Task: estimate the DFT-PBEsol result for SnGeBi2Sb2Te8 (C2/m) (remark: doubtful: it includes the strain energy of another functional's geometry).
Answer: energy of mixing from SnBiSbTe4 and GeBiSbTe4 in the C2/m structure 1.094 meV/atom